Calculated properties

formula  space group  case  experimental value  theory  remark  result
Fe3CoNi2  C2/m  (010) surface, 7.2 Å film  -  r2SCAN  -  density of electronic states g(E) within roughly 0.2 eV on either side of the Fermi level 0.855 states/eV per atom; near-EF spin polarization -69.47 %; maximum spin magnetic moment on a single atom 3.171 μB
ScNbGa2  P4/mmm  (110) surface, 6.1 Å film  -  PBEsol  -  density of electronic states g(E) within roughly 0.2 eV on either side of the Fermi level 0.934 states/eV per atom
Ge1 Si3 W2  Amm2  -  -  PBE  doubtful  density of electronic states g(E) within roughly 0.2 eV on either side of the Fermi level 0.126 states/eV per atom
TiW4  R-3m  (0001) surface, 4.6 Å film  -  PBEsol  -  density of electronic states g(E) within roughly 0.2 eV on either side of the Fermi level 1.342 states/eV per atom
LiLaSb2  P4/nmm  (100) surface, 4.3 Å film  -  vdW-DF-cx  doubtful  density of electronic states g(E) within roughly 0.2 eV on either side of the Fermi level 0.395 states/eV per atom
AlPb  C2/m  (100) surface, 10.6 Å film  -  PBEsol  -  density of electronic states g(E) within roughly 0.2 eV on either side of the Fermi level 0.597 states/eV per atom
Sm  R-3m  -  ordered moment = 0.1 μB (rhombohedral, for Sm)  PBE  -  density of electronic states g(E) within roughly 0.2 eV on either side of the Fermi level 6.944 states/eV per atom; mean Fermi speed 0.641 10⁵ m/s; near-EF spin polarization 82.77 %; maximum spin magnetic moment on a single atom 5.703 μB
indium gallium oxide (InGaO2)  P3m1  2D form, 3 ML  -  LDA  -  density of electronic states g(E) within roughly 0.2 eV on either side of the Fermi level 0.125 states/eV per atom